Simulation summary

| crystal | space group | system | functional | result |
|---|---|---|---|---|
| cubic Y8RhPd8Bi7 | F-43m, no. 216 | - | r²SCAN | magnetic moment 0.00 μ_B/atom |
| monoclinic ZnNi4O5 | C2/m, no. 12 | - | r²SCAN+U | B_0 209 GPa |
| Cd4ZnTe5 | R3m | - | r²SCAN | theoretical density 5.66 g/cm3; formation energy ΔE_cp relative to the most competing phases 13 meV atom⁻¹; atomization energy per atom 2.26 eV atom⁻¹ |
| monoclinic SbB3O6 | C2, no. 5 | - | r²SCAN | self-trapped hole (STH) level above E_v 1.49 eV; self-trapping energy for holes 0.513 eV |
| trigonal Li3LaP2 | P-3m1, no. 164 | gap: G0W0, wavelength: 589, thickness: 500 | G₀W₀@r²SCAN | calculated E_g (G0W0, target gap for shifting the spectrum) 1.04 eV |
| orthorhombic ErZr3Ir2 | Pmc21, no. 26 | - | r²SCAN | heat of formation -0.81 eV atom⁻¹ |
| rhombohedral InAsO3 | R3m, no. 160 | - | HSE | calculated VBM–CBM gap 4.29 eV |
| CeRuRh | Imma | (103) surface | r²SCAN | electron work function 3.24 eV |
| monoclinic PtTe5 | P2/m, no. 10 | (100) surface plane | r²SCAN | E_surf 0.25 J/m2 |
| rhombohedral Cu3Si2 | R-3m, no. 166 | - | r²SCAN | atomic volume 12.2 Å^3/atom |
| tetragonal DyRh2Ge2 | I4/mmm, no. 139 | - | r²SCAN | theoretical density 9.85 g/cm3; formation energy ΔE_cp relative to the most competing phases -30 meV atom⁻¹; DOS(E_F) 0.48 per eV per atom |
| Cu2InAlSeS3 | P1 | - | r²SCAN | r2SCAN high-frequency relative permittivity 7.28 |